SnSi7C8 (Cm)
functional: optB88-vdW
remark: doubtful
electron effective mass m*: 0.36 m_e

YCoO3 (R3c)
functional: PBE
remark: doubtful
electron effective mass m*: 3.07 m_e